{"compound": "FeRh8", "space_group": "I4/mmm, #139", "system": "at 4 GPa", "method": "DFT-PBEsol", "magnetic moment [μB/atom]": 0.18}